compound; case; functional; uniaxial membrane stress (negative in compression) [N/m]
SnCuO2; sheet, -1.2% uniaxial strain in its plane, at right angles to a shortest lattice vector; DFT (PBE); -0.679